Computed values

KGd(CO3)2 (C2/c) was studied in r2SCAN, where its ρ_calc equals 3.93 g/cm^3, its energy relative to the most stable decomposition products equals -37 meV atom⁻¹ and its atomisation energy per atom equals 6.01 eV per atom. AlInP2 (No. 216) was studied in HSE06, where its calculated min. direct gap equals 1.94 eV. Experimentally, Al0.5In0.5P (alloy, F-43m) has a smallest direct gap of 2.61 eV (film, 6e+17 carriers per cm³, p-type cladding layer in laser structure, photoreflectance). CaNb3O6(10-13) surface (No. 182) was studied in r2SCAN, where its specific surface energy equals 1.3 J/m^2. Within r2SCAN+rVV10, Mn4(OH)9F7·H2O (No. 1) is found to have a bulk elastic modulus of 51 GPa. W2NiRu (P4/mmm) was studied in r2SCAN, where its shear modulus μ equals 132 GPa and its elastic modulus (E) equals 346 GPa. Ac2O5Ti (No. 33) was studied in r2SCAN, where its heat of formation equals -3.6 eV per atom. Within r2SCAN, B3Pd16(10-1) surface (No. 15) is found to have a vacuum work function of 4.4 eV. Within r2SCANh, Cd16Ge16HN31 (No. 1) is found to have a calculated band-gap energy (incl. SOC) of 1.34 eV, a ρ_calc of 6.74 g/cm^3 and an energy relative to the most stable decomposition products of 47 meV atom⁻¹. L12 GaNi3 was studied in r2SCAN, where its bulk elastic modulus equals 203 GPa. As2Be2Ca (No. 139) was studied in HSE06, where its calculated band gap equals 1.1 eV. Within r2SCAN, BePd (No. 62) is found to have a shear modulus μ of 86 GPa and an elastic modulus (E) of 222 GPa. Y7Cr8O24 (Cm) was studied in r2SCAN, where its heat of formation equals -3.0 eV per atom. Within r2SCAN, the (201) surface plane of BaSrTi2O6 (BST50) (No. 123) is found to have a specific surface energy of 1.2 J/m^2. trirutile-type magnesium tantalate(100) surface was studied in PET-MAD, where its MLIP molecular adsorption energy of H2O (MLIP-relaxed structures) equals -1.43 eV. Within HSE06, ZnSeO3 (zinc selenite) (No. 62) is found to have a heat of formation of -1.0 eV per atom. As measured, ZnSeO3 (β) has a formation enthalpy of -652.7 kJ/mol (single crystal, 298.15 K, solution calorimetry). Within HSE06, KBaYH6 (F-43m) is found to have a calculated band gap of 3.2 eV.